Calculated properties

Task: estimate the HSE06 trap levels in a Markov noise model with charge-sheet steps result for HfO₂:Zr (2 nm, uncomplexed Zr) on SiO₂ (1.3 nm).
Answer: log10 RTS noise [µV] 1.96